Calculated properties

Task: estimate the transition-state theory on rev-vdW-DF2//r2SCAN+rVV10 (no better than guessing on published processes) result for the initial uptake of bis(cyclopentadienyl)dihydridomolybdenum after the inhibitor bis(dimethylamino)dimethylsilane (100 Pa; a layer with a one-molecule gap in each cell wherever it stays) on bare Mo(110) surface relative to amorphous SiO₂ with 4.1 OH nm⁻² (precursor pressure at the surface 10 Pa) (remark: this method missed its lab check on sticking probabilities; first steps on ideal surfaces, not a film's selectivity; one patch of a glass that a learned potential made; the slab has a lower form; this approach missed its lab check on selectivity; uptake on Mo(110) may be too high; uptake on SiO2 is rough).
Answer: log10 of the uptake rate on Mo(110) over that on SiO2 (150 °C) 28.3 and log10 of the uptake rate on Mo(110) over that on SiO2 (250 °C) 23.7